{"compound": "Li2CdSnGa2", "space_group": "R3m", "method": "MACE-MPA-0 (machine-learned potential)", "elastic stiffness c44 [GPa]": 15.74, "Voigt-Reuss-Hill Poisson ratio ν_VRH": 0.290, "v_L (polycrystal) [km s⁻¹]": 3.436, "shear sound speed (polycrystalline) [km s⁻¹]": 1.867, "θ_D^el [K]": 222.7}
{"compound": "Cs4LiFeBr8", "space_group": "P4/mmm", "method": "PET-OMat-S (machine-learned potential)", "elastic stiffness c44 [GPa]": 1.86}
{"compound": "NbSi5C6", "space_group": "P3m1", "method": "PET-OMat-S (machine-learned potential)", "elastic stiffness c44 [GPa]": 67.01, "Voigt-Reuss-Hill Poisson ratio ν_VRH": 0.258, "v_L (polycrystal) [km s⁻¹]": 9.639, "shear sound speed (polycrystalline) [km s⁻¹]": 5.505, "θ_D^el [K]": 815.8}
{"compound": "HfWN2", "space_group": "P-6m2", "method": "SevenNet-l3i5 (machine-learned potential)", "remark": "doubtful: it relaxed to a cell whose proportions differ from the given one's by over 8%", "elastic stiffness c44 [GPa]": 116.3, "Voigt-Reuss-Hill Poisson ratio ν_VRH": 0.397, "v_L (polycrystal) [km s⁻¹]": 5.631, "shear sound speed (polycrystalline) [km s⁻¹]": 2.330, "θ_D^el [K]": 353.1}